DFT results

AM05 predicts that sodium incorporated on the niobium sublattice in cubic BaNbO3 (1/8 substitution) (remark: doubtful: it includes the strain energy of another functional's geometry) has a substitution energy of 1.0 eV.
HSE06 hybrid DFT gives Ru substituting for Cu in CuBC4N4 [P-43m] (1 in 4) a substitution energy of 1.9 eV.
PET-OMat-S (machine-learned potential) predicts that Ga substituting for Ti in ZrTiSe3Te [P3m1] (1 in 4) (remark: doubtful: it includes the strain energy of another functional's geometry) has a substitution energy of 2.2 eV.
GGA-PBEsol gives lead incorporated on the indium sublattice in rhombohedral Cu17In2 [R-3m] (1/4 substitution) a substitution energy of 0.5 eV.
GGA-PBEsol gives nitrogen incorporated on the oxygen sublattice (site 6 of 6) in monoclinic CaLaFeSnO6 [Pc] (1/24 substitution) (remark: not the ground state) a substitution energy of 3.8 eV.
GGA-PBEsol gives Si substituting for Ga (site 3 of 4) in Ga7AlSb8 [Amm2] (1 in 14) (remark: doubtful) a substitution energy of 0.9 eV.
GGA-PBEsol gives zinc incorporated on the nickel sublattice in rhombohedral Ba3NiO4 [R-3c] (1/4 substitution) a substitution energy of -1.2 eV.
PET-OMat-S (machine-learned potential) gives germanium incorporated on the arsenic sublattice in tetragonal In4NPAs2 [P-42m] (1/8 substitution) a substitution energy of 1.1 eV.
GGA-PBEsol predicts that cadmium incorporated on the zinc sublattice in tetragonal ZnSb2 [P43212] (1/8 substitution) has a substitution energy of 0.1 eV.
HSE06 hybrid DFT gives gallium incorporated on the germanium sublattice in tetragonal Na2TiGeO5 [P4/nmm] (1/4 substitution) a substitution energy of 2.7 eV.
HSE06+D3(BJ) gives sulfur incorporated on the selenium sublattice (site 1 of 4) in hexagonal ordered In0.75Ga0.25Se [P-6m2] (1/24 substitution) (remark: doubtful: it includes the strain energy of another functional's geometry) a substitution energy of -0.2 eV.
MS-B86bl gives Tl substituting for Hg in Cd3HgSe4 [Pmn21] (1 in 4) (remark: doubtful: it includes the strain energy of another functional's geometry) a substitution energy of 0.4 eV.
SCAN+rVV10 predicts that magnesium incorporated on the bismuth sublattice in trigonal SrBi2O6 [P-31m] (1/6 substitution) (remark: doubtful: it includes the strain energy of another functional's geometry) has a substitution energy of 0.4 eV.
r2SCAN meta-GGA gives aluminum incorporated on the germanium sublattice (9-fold site) in orthorhombic Pd3Ni4Ge4 [Imm2] (1/12 substitution) a substitution energy of -0.8 eV.
MS-B86bl predicts that Ti substituting for Y in Y2ScAlN4 [C2/m] (1 in 8) (remark: doubtful: it includes the strain energy of another functional's geometry) has a substitution energy of -0.1 eV.
HSE06+D3(BJ) gives aluminum incorporated on the niobium sublattice in trigonal HfNbTe4 [P-3m1] (1/4 substitution) (remark: doubtful: it includes the strain energy of another functional's geometry) a substitution energy of 0.7 eV.
PET-OMAD-S (machine-learned potential) gives nitrogen incorporated on the carbon sublattice (site 1 of 3) in trigonal ZrTi5C6 [P-3m1] (1/24 substitution) a substitution energy of -2.6 eV.
MS1 gives Te substituting for Sb in GaAl3Sb4 [I-42m] (1 in 20) (remark: doubtful: it includes the strain energy of another functional's geometry) a substitution energy of 0.4 eV.
BEEF-vdW gives Sb substituting for Mo in MoIr3 [P63/mmc] (1 in 6) a substitution energy of 1.8 eV.
r2SCAN+SOC gives iodine incorporated on the selenium sublattice (3-fold site) in Chevrel-phase Mo3Se4 (1/16 substitution) a substitution energy of 0.0 eV.
optPBE-vdW gives cadmium incorporated on the zinc sublattice in orthorhombic Y2ZnAl [Amm2] (1/6 substitution) (remark: doubtful: it includes the strain energy of another functional's geometry) a substitution energy of 0.2 eV.
BEEF-vdW predicts that barium incorporated on the lanthanum sublattice in cubic Rb2LaOsO6 [Fm-3m] (1/4 substitution) has a substitution energy of 2.6 eV.
r2SCAN+SOC predicts that hafnium incorporated on the titanium sublattice in trigonal TiNi2Si6 [P-3m1] (1/4 substitution) has a substitution energy of 0.1 eV.
r2SCAN meta-GGA predicts that sulfur incorporated on the selenium sublattice in tetragonal BeAg2GeSe4 [I-4] (1/16 substitution) has a substitution energy of -0.2 eV.
GGA-PBEsol predicts that niobium incorporated on the germanium sublattice (6-fold site) in monoclinic CaGe2O5 (1/8 substitution) has a substitution energy of -2.2 eV.
HSE06 hybrid DFT predicts that Sr substituting for Ca in BaCaFe2O6 [P4/mmm] (1 in 4) (remark: doubtful: it includes the strain energy of another functional's geometry) has a substitution energy of -0.2 eV.
GGA-PBEsol predicts that Nb substituting for Sc in Sc2Zn3In3 [Pmmm] (1 in 8) has a substitution energy of 1.0 eV.
GGA-PBEsol gives hafnium incorporated on the lanthanum sublattice in rhombohedral LaNiO3 (1/8 substitution) (remark: doubtful) a substitution energy of 0.6 eV.
OFR2 predicts that chlorine incorporated on the phosphorus sublattice in rhombohedral Rh4SiP [R-3m] (1/4 substitution) (remark: doubtful: it includes the strain energy of another functional's geometry) has a substitution energy of 4.4 eV.
r2SCAN meta-GGA predicts that calcium incorporated on the strontium sublattice (site 1 of 2) in tetragonal BaSr3Ti4O12 [P4/mmm] (1/6 substitution) has a substitution energy of 0.4 eV.
rev-vdW-DF2 gives B substituting for C (next to 1 Si and 3 Ti) in WTiSi3C5 [P3m1] (1 in 20) (remark: doubtful: it includes the strain energy of another functional's geometry) a substitution energy of 1.7 eV.
DFT-LDA gives osmium incorporated on the iron sublattice in tetragonal ScCoFeSi2 [I-4m2] (1/5 substitution) (remark: doubtful: it includes the strain energy of another functional's geometry) a substitution energy of 0.5 eV.